MgZn5Se6 (P3m1, trigonal), biaxially strained by -0.8% in the (10-10) plane; CHGNet 0.3.0 (machine-learned potential); volume: 24.0 Å³/atom
lutetium borate (Pnma, orthorhombic), P = 3 GPa; HSEsol; theoretical smallest direct gap: 6.562 eV
LaAlTa2O8 (C2), +1% biaxial strain in the (100) plane; HSE; theoretical band gap: 4.97 eV
ScInGa2O6 (R3, rhombohedral), biaxially strained by +1.5% in the (0001) plane; r²SCAN (remark: doubtful); hole mass (harmonic mean over directions): 2.101 m_e